First-principles data

* cubic NiSc (Pm3̄m), under 12 GPa: DFT-PBEsol (remark: without LO-TO splitting) highest phonon wavenumber at q = 0 (without LO–TO splitting) 233 cm-1